crystal & space group & theory & remark & net spin moment [μB per atom] \\
\hline
La2NiO4 & I4/mmm & r2SCAN+rVV10 & - & 0.0 \\
Sc3Zr3FeSb2 & P-62m & GGA-PBEsol & - & 0.0 \\
HoPtSb & F-43m & r²SCAN & 4f moments left out & 0.0 \\
LaOs$_{2}$Ga$_{2}$B & #123 & r²SCAN & - & 0.0 \\
CsMnFeSe$_{3}$ & #40 & r2SCAN+rVV10 & - & 0.0 \\
scandium tribromide (ScBr$_{3}$) & #148 & r2SCAN+D4 & - & 0.0 \\
trinickel silicide (Ni$_{3}$Si) & #225 & r²SCAN & - & 0.0 \\
HgGa$_{4}$Sb$_{4}$Se & #160 & HSE & - & 0.0 \\